Simulation summary

Calculations on gaseous AlCl2(NHMe)⁺ (doublet, cation of: dichloro(methylamido)aluminium) with ωB97X-D3(BJ) yield an E_ZPE of 1.535 eV.
Calculations on Ni on Hf's site in monoclinic HfO2 (P21/c) with r2SCAN with HSE06 band edges (remark: this method missed its lab check on levels) yield a ZPL position for electron capture by a center of charge -1 of 3.86 eV, a relaxation energy for electron capture in charge state -1 of 1.07 eV, an average phonon energy for electron capture in charge state -1 of 69 meV, a lower bound on the electron–phonon coupling strength (Huang–Rhys S) for electron capture at defect charge -1 of 15.4, a classical NMP barrier (e⁻ capture, initial charge state -1) of 1.82 eV and a PL band width W(300 K) for electron capture by the -1 state of 0.69 eV.